Calculated properties

- slab model of the orthorhombic Pca21 ZrO2 (011) surface (free-standing, 4 cation layers), polarization along c, 1 OH⁻ adsorbed on the positive surface and 1 H⁺ on the negative surface per 38 Å² cell: HSE06 on r²SCAN+rVV10 geometries (remark: not checked against measurements; sensitive to the arrangement of H) vacuum level at the polarization's positive face minus that at its negative face 1.18 eV
- a free-standing (111) film of 5 cation layers cut from polar orthorhombic (Pca21) HfO2, polar axis c, at -3% biaxial strain, with 1 × (OH⁻ added on the positive face and H⁺ added on the negative face) per 42 Å² cell: r²SCAN+rVV10 (remark: not checked against measurements; sensitive to the arrangement of H) vacuum level at the polarization's positive face minus that at its negative face 0.03 eV
- slab model of the orthorhombic Pca21 Hf0.5Zr0.5O2 (001) surface (free-standing, 6 cation layers), P along c, Hf and Zr ordered on alternate planes, adsorption of 1 × (F⁻ on the positive side, H⁺ on the negative side) per 26 Å²: r²SCAN on r²SCAN+rVV10 geometries (remark: not checked against measurements; sensitive to the arrangement of H) vacuum level at the polarization's positive face minus that at its negative face -0.02 eV